First-principles data

| crystal | symmetry | case | method | remark | ²⁹Si isotropic hf coupling (A_xx + A_yy + A_zz)/3 [MHz] | axial component b of the ²⁹Si hyperfine tensor (A∥ = a + 2b) [MHz] |
|---|---|---|---|---|---|---|
| 4H-carborundum | P63mc | Fe_i, 4H polytype, charge +1, spin 3/2, about C3v symmetry, nucleus: Si with 4 C at 1.88 to 1.90 Å, 3.87 Å from the atom with the most spin, mean of 3 alike | HSE06 | the isotropic part lacks core polarization | -5.50 | -0.56 |
| diamond cubic elemental silicon | - | As_Si-N_i pair, charge +1, spin 1/2, about C1 symmetry, nucleus: Si with 1 N at 1.74 Å, 2 Si at 2.33 to 2.46 Å and 1 As at 2.40 Å, 2.98 Å from the atom with the most spin | PBEsol on HSE06 geometries | this charge is never the stable one; the isotropic part lacks core polarization | -82.7 | -0.88 |
| alpha-quartz silicon(IV) oxide | P3221 | Cu_i, charge +2, spin 1/2, about C1 symmetry, nucleus: Si with 4 O at 1.57 to 1.69 Å, 2.76 Å from the atom with the most spin, the lower in isotropic coupling's size of 2 such | PBEsol on HSE06 geometries | the isotropic part lacks core polarization | 4.90 | -0.40 |
| beta-trisilicon tetranitride | - | Pt_Si, charge -1, spin 1/2, about C1 symmetry, nucleus: Si with 4 N at 1.66 to 1.75 Å, 3.18 Å from the atom with the most spin, mean of 2 alike | DD-PBE0 on HSE06 geometries | the isotropic part lacks core polarization | 9.85 | -1.13 |